Simulation summary

compound	symmetry	system	theory	result
TiNb2Mo3(0 1 0) slab	Amm2	d_slab = 9.1 Å	HSE06 hybrid DFT	computed bandgap 0.00 eV
Pb2HgF6	Immm	-	DFT (PBEsol)	isotropic shear modulus μ (Hill approximation) 16.05 GPa; aggregate Young's modulus Y (VRH) 45.16 GPa; ν (Hill average) 0.407; longitudinal wave velocity of the polycrystalline aggregate 3.497 km s⁻¹; transverse acoustic velocity v_T in polycrystalline form 1.384 km s⁻¹